DFT results

crystal & space group & system & method & result & expt. \\
\hline
CoKP & No. 129 & - & r²SCAN+rVV10 & enthalpy of formation -0.5 eV atom⁻¹ & - \\
O$_{6}$SiTe$_{2}$ & No. 14 & - & DFT-PBE & density ρ 5.05 g/cm³; energy above the lowest-energy combination of other phases 117 meV per atom; cohesive energy 4.60 eV atom⁻¹ & - \\
2H-MoTe$_{2}$ & - & - & DFT-r2SCAN & density ρ 7.20 g/cm³; energy above the lowest-energy combination of other phases -68 meV per atom; cohesive energy 3.69 eV atom⁻¹ & density = 7.7 g/cm³, cohesive energy = 4.05 eV per atom (heats of formation) \\
Cu$_{2}$F$_{12}$Mg$_{5}$ & No. 12 & - & r²SCAN+rVV10 & enthalpy of formation -3.3 eV atom⁻¹ & - \\
CaAl2S4 & I-4 & - & r²SCAN+rVV10 & density ρ 2.34 g/cm³; cohesive energy 4.73 eV atom⁻¹ & - \\
V2FeBe3 & P63/mmc & - & DFT-r2SCAN & incompressibility 144 GPa & - \\
AlCoNiZr & No. 216 & - & DFT-PBE & largest site-resolved magnetic moment 0.80 μB; magnetisation μ$_{0M}$ 0.00 T; modulus of the electron spin polarization P(E$_{F}$) 0.0 %; ferromagnetic stabilization energy relative to the lowest competing magnetic order -10 meV per magnetic atom & - \\
CrHO$_{2}$ & No. 166 & - & r²SCAN+U & computed E$_{gap}$ 3.3 eV & CrHO2 (phase not stated): optical gap = 3.0 eV (n-type inner layer of passive film on Cr, pH 8.5 buffer, photocurrent spectroscopy) \\
PtO2 & P-3m1 & - & DFT-PBE & magnetic moment 0.0 μ_B/atom & - \\
CsVF3 & R-3m & - & DFT-HSE06 & enthalpy of formation -3.1 eV atom⁻¹ & - \\
CaMoN$_{2}$ & No. 194 & - & DFT-r2SCAN & magnetic moment 0.0 μ_B/atom & - \\
β-BMo & - & (150) surface plane & DFT-r2SCAN & E$_{surf}$ 3.0 J/m² & - \\
AgCs$_{2}$F$_{6}$La & No. 225 & - & DFT-r2SCAN & volume per atom 21 Å^3/atom & - \\
BaPtTe & No. 194 & - & DFT-PBE & enthalpy of formation -1.1 eV atom⁻¹ & - \\
CuF$_{3}$Tl & No. 123 & - & DFT-r2SCAN & magnetic moment 0.2 μ_B/atom & - \\
Dy2Ir2In & P4/mbm & - & DFT-PBE & density ρ 12.64 g/cm³; DOS at the Fermi level 0.55 per eV per atom & - \\